First-principles data

Crystal; Space group; Case; Functional; Surface energy [J/m²]; expt.
Ba3Lu2O7; I4/mmm; (101) surface, ending in half a plane of Ba over O; r2SCAN; 0.81; -
Pb2(SO4)F2 (31-1) surface; No. 15; O (out of PbOF) termination above PbF (out of PbOF) and S; r2SCAN; 0.32; -
Fe6Ge2Si; P-62m; (10-10) surface, ending in Fe over Ge; r2SCAN; 1.69; -
L21 Co2FeAl (110) surface; -; Co2FeAl termination above Co2FeAl; r2SCAN; 2.53; -
CsLiBaP2O7 (001) surface; No. 14; Cs termination above O; r2SCAN; 0.33; -
face-centered cubic Sn (100) surface; -; Sn termination above Sn; r2SCAN; 0.34; Sn (phase not stated): mean surface energy 0.685 J/m² (at high temperature, zero creep)
MgTi3N4 (110) surface; No. 65; half a plane of MgTi termination above 2 N; r2SCAN; 2.84; -
Co2Al9; P21/c; (111) surface, ending in Al over Al and 2 Al; r2SCAN; 1.39; -
Ti5Te4; I4/m; (100) surface, ending in Te over Ti; r2SCAN; 0.45; -
Heusler Pd2TiIn (111) surface; -; half a plane of In termination above Pd; r2SCAN; 1.57; -
MgGa2F6 (11-1) surface; No. 15; F (out of MgF) termination above Mg (out of MgF) and 3 F; r2SCAN; 0.35; -
PrRuSn (101) surface; No. 62; Pr termination above Sn, Pr and Ru; r2SCAN; 0.96; -
BaAl2Ge2 (101) surface; No. 139; half a plane of Ba termination above Al; r2SCAN; 0.73; -
Ba2P7Br (100) surface; No. 11; Ba termination above Br; r²SCAN+rVV10; 0.54; -
K3CeP2S8; P21/c; (12-1) surface, ending in K4S2 over K2Ce2S10; r²SCAN+rVV10; 0.29; -
Cu2HgSnSe4 (010) surface; No. 31; 2 Se termination above 2 Cu; r²SCAN+rVV10; 0.32; -
Ca4Ni2Zn3; C2/m; (100) surface, ending in Ca over Zn; r2SCAN; 0.64; -
CdS; R3m; (11-20) surface, ending in CdS over CdS; r²SCAN+rVV10; 0.56; -
alpha-Fe (100) surface; -; Fe termination above Fe; r2SCAN; 2.35; Fe (bcc, Im-3m): mean surface energy 2.1 J/m²
PbFCl-type SmOCl (001) surface; -; Cl termination above Sm; r2SCAN; 0.24; -
Sc2AsSe (10-11) surface; No. 166; half a plane of Se termination above Sc; r2SCAN; 1.07; -
Ba3GdInS6 (05-54) surface; No. 167; S termination above S and S; r²SCAN+rVV10; 0.77; -
La2NiSb (101) surface; No. 62; Sb termination above La; r²SCAN+rVV10; 0.98; -
TbFe2Si2; I4/mmm; (001) surface, ending in half a plane of Tb over Si; r2SCAN; 2.11; -
Ba3GaO5 (101) surface; No. 140; half a plane of O termination above Ba; r2SCAN; 0.55; -
Tm2O3; Ia-3; (111) surface, ending in 3 O over 3 O and 3 O; r2SCAN; 1.19; -
PuIn3 (110) surface; No. 221; half a plane of In termination above PuIn; r2SCAN; 1.03; -
Sr6ScGa(BO3)6; R-3; (11-20) surface, ending in SrO over Sr; r2SCAN; 1.04; -
PbZr3O7; P21/m; (101) surface, ending in O over PbZr; r2SCAN; 0.87; -
NaSbF6; Fm-3m; (111) surface, ending in half a plane of Na over 3 F; r2SCAN; 0.26; -
RbFeP2O7; P21/c; (110) surface, ending in O over half a plane of Rb2O2 and Rb; r²SCAN+U; 0.46; -
Bi2Sn3Te6 (0001) surface; No. 166; Te termination above Bi; r²SCAN+rVV10; 0.15; -